DFT results

Q: What does PET-OMat-S (machine-learned potential) give for the Mo-Pt-Co compound MoPt₃Co₂ [P6̄m2]?
A: The Hill-averaged shear modulus G_H is 78.27 GPa, the Young's modulus E in the Hill approximation is 209.5 GPa, the second-order elastic constant C11 is 310.3 GPa, the second-order elastic constant C12 is 185.4 GPa, the second-order elastic constant C13 is 147.5 GPa and the second-order elastic constant C33 is 366.5 GPa.